Simulation summary

Calculations on bare TiN(100) following hydrogen adsorption, 16.8 × 10¹⁴ cm⁻² H added (surface unit cell of 0.71 nm²) with r2SCAN+rVV10 (remark: a rebuilt layer, which a real surface needn't reach) yield a mean QTAIM (Bader) atomic charge in the starting surface, surface Ti subsequently bonded to 1 added H of 1.82 e, an avg. Bader partial charge, surface Ti carrying 1 added H, after modification of 1.80 e, an initial mean bond distance to back-bonded N neighbors, intact bonds, for surface Ti that takes up 1 added H of 2.100 Å and a mean Ti–N back-bond length after modification, intact back bonds of surface Ti bonded to 1 added H of 2.112 Å.
With RPBE//rev-vdW-DF2, we obtain for SiF2N(CH3)2(ads) on Si-terminated MoSi2(112), tetragonal phase (remark: the same calculation in rev-vdW-DF2 missed its lab check) a formation energy relative to CH4(g), NH3(g), SiH4(g), HF(g) and H2(g) of -0.86 eV.